First-principles data

We ran r2SCAN on La2PbS4 (I-42d, tetragonal) and found that its calculated minimum vertical gap between the valence and conduction bands is 2.64 eV and its calculated E_gap with SO coupling is 2.18 eV.
When Al2Mg2S2Se3 (P-3m1, trigonal) is calculated with HSE06, the calculated minimum vertical gap between the valence and conduction bands is 2.39 eV, the calculated E_gap with SO coupling is 2.25 eV and the calculated lowest direct bandgap including spin-orbit interaction is 2.25 eV.
When Br3SmTb (C2/m, monoclinic) is calculated with r2SCAN+rVV10 (remark: 4f levels left out), the calculated minimum vertical gap between the valence and conduction bands is 0.82 eV.
We ran r2SCAN on InNaO6Se2 (Pnma, orthorhombic) and found that its calculated minimum vertical gap between the valence and conduction bands is 4.03 eV.